DFT results

When a vacancy of Ge in diamond-cubic Ge (Fd-3m) (at the measured lattice, charge 0) is calculated with r²SCAN (remark: such values missed their lab check; the ground state's spin is unsure; one k-point can split like atoms by about 0.3 eV), the initial-state Ge 2p binding-energy shift from the perfect crystal (one atom 2.0 Å from the defect's centre) is -0.61 eV, the initial-state Ge 2p binding-energy shift from the perfect crystal (mean over 3 atoms 2.1 Å from the defect's centre) is 0.09 eV, the initial-state Ge 2p binding-energy shift from the perfect crystal (mean over 3 atoms 3.9 Å from the defect's centre, the 3rd highest in value of 3 sorts there) is -0.27 eV, the initial-state Ge 2p binding-energy shift from the perfect crystal (mean over 3 atoms 3.9 Å from the defect's centre, the 2nd highest in value of 3 sorts there) is -0.19 eV, the initial-state Ge 2p binding-energy shift from the perfect crystal (mean over 6 atoms 3.9 Å from the defect's centre, the highest in value of 3 sorts there) is -0.03 eV and the initial-state Ge 2p binding-energy shift from the perfect crystal (one atom 4.7 Å from the defect's centre) is -0.17 eV.
When P on Ge's site next to a vacancy of Si in zinc-blende SiGe (F-43m) (an ordered alloy, charge +1) is calculated with r²SCAN (remark: such values missed their lab check; one k-point can split like atoms by about 0.3 eV), the initial-state Ge 2p binding-energy shift from the perfect crystal (one atom 2.8 Å from the defect's centre) is 0.52 eV, the initial-state Ge 2p binding-energy shift from the perfect crystal (mean over 2 atoms 3.0 Å from the defect's centre) is 0.71 eV and the initial-state Ge 2p binding-energy shift from the perfect crystal (mean over 5 atoms 4.0 Å from the defect's centre) is 0.22 eV.
When a pair made of a fluorine-for-oxygen substitution and an oxygen vacancy defect (FO–VO) in rutile germanium oxide (q = +1) is calculated with r²SCAN (remark: such values missed their lab check), the initial-state Ge 2p binding-energy shift from the perfect crystal (mean over 2 atoms 1.4 Å from the defect's centre) is 0.49 eV, the initial-state O 1s binding-energy shift from the perfect crystal (mean over 3 atoms 2.4 Å from the defect's centre) is 0.41 eV, the initial-state Ge 2p binding-energy shift from the perfect crystal (one atom 3.2 Å from the defect's centre) is 0.34 eV, the initial-state Ge 2p binding-energy shift from the perfect crystal (one atom 3.4 Å from the defect's centre) is 0.63 eV, the initial-state O 1s binding-energy shift from the perfect crystal (mean over 4 atoms 3.6 Å from the defect's centre) is 0.26 eV and the initial-state O 1s binding-energy shift from the perfect crystal (mean over 4 atoms 3.7 Å from the defect's centre) is 0.61 eV.